First-principles data

| Crystal | Symmetry | Case | Functional | Remark | Result |
|---|---|---|---|---|---|
| theta-Al2O3 | - | V_Al–H_i, charge -1, spin 1/2, on the Al site with 4 O at a mean 1.77 Å, about Cs symmetry, nucleus: H with 1 O at 0.97 Å, part of the defect, 6.23 Å from the atom with the most spin | HSE06 | - | isotropic ¹H HFCC a_iso 0.00 MHz; electron–nuclear dipolar coupling A_dip of ¹H (A∥ = A_iso + 2A_dip) 0.29 MHz; spin density integrated over the atom's Voronoi cell 0.000 electrons |
| hexagonal Ti2AlC (titanium aluminum carbide) | No. 194 | Pd_Al defect | r²SCAN | - | net Bader charge of palladium -1.65 e; local magnetic moment on Pd 0.08 μB; Ω_rel -1.2 Å3; minimum Pd-Ti distance 2.88 Å; minimum Pd-Al distance 2.97 Å |
| gaseous FeCpMe(CO)2⁻ | - | doublet, anion of: dicarbonyl(cyclopentadienyl)(methyl)iron | ωB97X-D3(BJ) | - | length of the shortest bond between central Fe and ligand C 1.749 Å; longest Fe(center)–C(ligand) distance 2.350 Å; minimum C-Fe-C angle 88 deg; max. bond angle C-Fe-C 96 deg; smallest C–Fe–Cp bond angle 121 deg; largest C–Fe–Cg angle (Cg = Cp ring centroid) 127 deg |
| zinc and germanium co-doped AlN, hexagonal BN-like polymorph with planarity enforced, 25% and 25% of cation sites respectively | - | zero pressure, one Al24Zn12Ge12N48 SQS | HSE06 on r2SCAN+rVV10 geometries | this method missed its lab check | theoretical band gap Eg (counting any defect levels) 1.87 eV |
| c-In2O3 | - | N_O–Ti_In, charge +3, spin 1/2, on the In site with 6 O at a mean 2.19 Å, about C1 symmetry, nucleus: Ti with 5 O at 1.94 to 2.00 Å and 1 N at 1.97 Å, part of the defect, 1.97 Å from the atom with the most spin | DD-PBE0 on HSE06 geometries | transition-metal guests' couplings missed their lab check | isotropic hyperfine parameter a for ⁴⁷Ti 3.46 MHz; dipolar hyperfine constant T for ⁴⁷Ti (A∥ = a_iso + 2T) 0.36 MHz |
| free-standing (110)-cut membrane of rutile-structured GeO2 (P42/mnm) comprising 6 cationic layers | - | 2×1 surface cell, unpassivated surfaces, 2 N_O and 1 V_O per 36 Å² supercell, dopants in the next-to-outermost cation layer | r2SCAN+rVV10 | not checked against measurements | E_sol (NH3 in, H2O out) 2.433 eV per N; vacuum-level offset of the doped film minus that of the undoped film (dopant-side face relative to the opposite face) -1.67 eV |
| amorphous InGaZnO4 with 6.9 OH per nm² | - | reaction O-H* + ZrCl4 → O-ZrCl3* + HCl (first ligand exchange), 1.16 nm² cell | r2SCAN+rVV10 | not checked against measurements; one patch of a glass that a learned potential made; other bonds change too | reaction energy from separated reactants to separated products -1.33 eV; reaction energy from isolated reactants to adsorbed products (before desorption) -1.66 eV; desorption energy of the gas-phase product 0.34 eV |
| N-substituted o-Hf0.5Zr0.5O2 (Pca2₁, polar) with N on 3.12% of anion sites and compensating vacancies on 1.56% of O sites | - | (111)-oriented film, ε = 0% (biaxial), one Hf16Zr16O61N2 special quasirandom structure, monodomain, x1 along the long cell axis, x3 along P referenced to fluorite | GGA-PBEsol | not checked against measurements | elastic stiffness constant C44 81 GPa; elastic stiffness constant C55 83 GPa; elastic stiffness constant C66 116 GPa |
| a-In–Ga–Zn–O with cation ratio In:Ga:Zn = 1:4:1 | - | O atom (bonded to 2 In and 1 Ga at 1.85 to 2.19 Å), sample 6, generated by quenching, no defect introduced | LAK on r2SCAN geometries | such values missed their lab check; a learned potential made the glass | ¹⁷O quadrupolar coupling constant C_Q 4.80 MHz |
| Sn(NH2)2Cl2···NH3 precursor complex on the gas-phase protolysis pathway to Sn(NH2)3Cl + HCl | - | total electron spin 0 | ωB97X-D3(BJ) | - | length of the Sn–Cl bond that is cleaved in the reaction 2.42 Å; Mayer bond order (MBO) of the Sn–Cl bond cleaved during the reaction 0.83; length of the H–N bond that is cleaved in the reaction 1.02 Å; Mayer bond order (MBO) of the H–N bond cleaved during the reaction 0.95; r_Sn–N (bond formed during the reaction) 2.22 Å; Mayer bond order for the tin–nitrogen bond established in the course of the reaction 0.53 |
| clean m-WO3(001) | - | etch step *W + *OH + HBr(g) → *W-Br + H2O(g) (HBr turning OH into H2O; once the site has reacted with 1 HBr), surface area of 1.08 nm² per cell | r2SCAN+rVV10 | not checked against measurements; a better way to the gas may need less | product desorption energy 1.22 eV |
| periodic bulk crystal of BaF2 | Fm-3m | etch reaction BaF2(s) + NH3(g) → BaF2(NH3)(g) | r2SCAN+rVV10 | - | overall reaction energy per atom removed 3.34 eV |
| baddeleyite-type HfO2 | - | Sr_Hf–Ta_Hf, q = -2, S = 1/2, approximately C1 symmetry | PBEsol on HSE06 geometries | - | net unpaired spin on all hafnium atoms combined 0.17 electrons; net unpaired spin on all oxygen atoms combined 0.30 electrons; net unpaired spin on all strontium atoms combined 0.00 electrons; net unpaired spin on all tantalum atoms combined 0.53 electrons |
| Ga-Zn-O in the amorphous phase (Ga:Zn at. ratio 5:1) | - | Ga atom (bonded to 5 O at 1.85 to 2.02 Å), sample 4, generated by quenching, no defect introduced | LAK on r2SCAN geometries | such values missed their lab check; a learned potential made the glass; the sign means little, as η is near 1 | ⁷¹Ga quadrupole coupling constant (C_Q) 11.6 MHz |
| interstitial H near the interface of SiO2 on GaN(1-100) | - | 2.1 Å into the amorphous SiO2 from interface 1, bonded to 1 O at charge +1, bonded to 1 Ga at charge -1 | TASK | one site in one model; a metastable level in HSE06; the H stays a proton, with its electrons on the stack's own atoms; the same calculation in HSE06 missed its lab check | +1/0 trap level above the GaN valence band edge 3.06 eV |
| a-In–Ga–Zn–O with cation ratio In:Ga:Zn = 1:3:6 | - | Ga atom (with a share of the trapped electrons; neighbours O at 1.88, 1.88 and 1.95 Å; nearest metal Ga at 2.43 Å; 2.11 Å from the defect) at an O vacancy holding one H (charge -1; as H on metal; the missing O was bonded to 1 Ga and 3 Zn; nearest metals Zn at 1.9 Å, Zn at 2.0 Å, Ga at 2.1 Å, Zn at 2.7 Å and Ga at 2.8 Å) | r2SCAN ΔSCF | not checked against measurements; a learned potential made the glass; metals trap two of the electrons, and in HSE06 such forms are almost never as stable as charge +1; without the cell's charged background, about 0.2 eV higher per unit of positive charge | Ga 2p core-level shift (CLS) from the mean Ga binding energy in the pristine film -0.42 eV |
| wurtzite-phase ZnO in which selenium occupies 4.17% of the anion positions | - | Zn48O46Se2 cell relaxed to zero stress, spatially uniform P reversal passing through the layered hexagonal configuration | r²SCAN | the same calculation in r2SCAN+rVV10 missed its lab check; real films switch at far lower fields | intrinsic coercive field from max. dE/dP along the path, forward switching 22.9 MV/cm; backward-switching intrinsic Ec, from the steepest gradient of the energy–polarization path 22.9 MV/cm |
| cubic ZnSe | - | In_Zn–V_Se, ground-state configuration in each charge state | HSE06 | the pair may not be bound; not checked against measurements | relaxation volume in charge state +3 with the Fermi level at the valence band maximum 41.2 Å3; relaxation volume of the defect with charge +3, electron chemical potential at the CBM 75.9 Å3; slope of defect formation energy vs. (001) biaxial tensile strain, charge state +3, Fermi level at VBM -136 meV/%; rate of change of the formation energy with uniaxial-stress tensile strain along [110], q = +3, Fermi energy at the valence band edge, lowest value over orientations -69 meV/%; formation energy change per unit tensile strain under [110] uniaxial stress, highest value over orientations, q = +3, EF at the valence band maximum -67 meV/% |
| rearranged a-Si3N4 slab with NH2 and NH species | - | one impact of a neutral 50 eV Ar atom, impact at θi = 75°, aimed 0.93 Å off H lying 0.8 Å below the top and 1.55 Å off N lying 1.4 Å below the top, slab held at 0 K, depths counted downward from the highest host atom, negative above it | r2SCAN molecular dynamics | one trajectory, not a mean; a learned potential made the glass | rise in potential energy 22.6 fs into the simulation 6.96 eV; rise in potential energy 27.2 fs into the simulation 5.74 eV; rise in potential energy 54.4 fs into the simulation 4.35 eV; rise in potential energy 81.6 fs into the simulation 3.81 eV; rise in potential energy 108.7 fs into the simulation 4.37 eV; rise in potential energy 135.8 fs into the simulation 3.88 eV |
| amorphous In-Ga-Zn oxide (In:Ga:Zn = 2:1:3) | - | In atom (bonded to 4 O at 2.04 to 2.12 Å), defect-free, quenched sample 5 | LAK on r2SCAN geometries | such values missed their lab check, which had only other elements; a learned potential made the glass; the sign means little, as η is near 1 | C_Q (e²qQ/h) of ¹¹⁵In -271 MHz |
| monoclinic ScAl7N8 (scandium aluminum nitride) | No. 8 | Pd_Al defect, ordered-alloy cell, site 2a, N coordination number 4, mean interatomic distance to these N atoms 1.91 Å | HSE06 | - | highest stable charge state 2 e; minimum stable charge q_min -3 e |
| HfZrO4 (hafnium zirconium oxide) | No. 7 | Sb_Hf defect, overall spin moment 1 μB when the defect charge is -2, 0 μB when it is -3, metastable arrangement when it is -3 | r²SCAN | one charge is never the lowest (negative U); the same atoms are lower as another defect | ΔQ (-2/-3) 5.75 amu^½ Å; maximum atomic displacement between charge states -2 and -3 0.46 Å |
| zincblende SiC | - | vanadium dopant on a Si site, spin magnetic moments of 0 and 1 μB in charge states +1 and 0, respectively | HISS | such values missed their lab check | Eem for electron capture at q = +1 (vertical, if radiative) 1.23 eV; optical ionization energy (vertical) for electron detrapping from charge 0 2.02 eV; vertical luminescence energy for valence-band hole capture, initial defect charge 0 0.73 eV; vertical excitation energy from the VBM to the defect level, initial charge state +1 1.52 eV |
| a-In–Ga–Zn–O with cation ratio In:Ga:Zn = 1:1:2 | - | O atom (bonded to 1 In, 1 Ga and 1 Zn; 3.62 Å from the defect) at an O vacancy holding one H (charge -1; as H on metal; the missing O was bonded to 1 In, 1 Ga and 2 Zn; nearest metals In at 1.7 Å, Zn at 2.1 Å, Zn at 2.2 Å, Ga at 2.6 Å and Ga at 3.5 Å) | HSE06 on r2SCAN geometries | such values missed their lab check; a learned potential made the glass; metals trap two of the electrons, and in HSE06 such forms are almost never as stable as charge +1 | ¹⁷O quadrupolar coupling constant C_Q 3.92 MHz |